Simulation summary

| compound | space group | system | theory | remark | result |
|---|---|---|---|---|---|
| tetragonal copper germanide (Cu3Ge) | No. 139 | (100) surface, 7.3 Å thin film | GGA-PBEsol | - | density of states N(E) averaged over approximately EF ± 0.2 eV 0.361 states/eV per atom |
| (100) tetragonal CoTi2Ge2 surface | No. 127 | 9.1 Å thin film | GGA-PBEsol | - | density of states N(E) averaged over approximately EF ± 0.2 eV 0.582 states/eV per atom |
| (001) monoclinic MgAu8Al2 surface | No. 12 | 12.4 Å thin film | WC | - | density of states N(E) averaged over approximately EF ± 0.2 eV 0.271 states/eV per atom |
| monoclinic PdAuCu3 | No. 15 | - | r²SCAN | - | density of states N(E) averaged over approximately EF ± 0.2 eV 0.289 states/eV per atom |
| Hf2TaNbO8 | Cmm2 | (010) surface, 10.2 Å film | HSE | doubtful: a label or description may not fit the structure that was computed | density of states N(E) averaged over approximately EF ± 0.2 eV 0.242 states/eV per atom |
| TaNbMoP3 | Cm | (010) surface, 9.8 Å film | r2SCAN+SOC | - | density of states N(E) averaged over approximately EF ± 0.2 eV 0.582 states/eV per atom |
| Hf5Ru4Ni | P4/mmm | (110) surface, 4.5 Å film | r2SCAN+rVV10 | doubtful | density of states N(E) averaged over approximately EF ± 0.2 eV 0.553 states/eV per atom |
| Co3Al4 | R-3m | (10-11) surface, 6.8 Å film | GGA-PBEsol | - | density of states N(E) averaged over approximately EF ± 0.2 eV 0.669 states/eV per atom; spin polarisation near the Fermi level -17.32 %; largest local magnetic moment (spin contribution) 0.791 Bohr magnetons |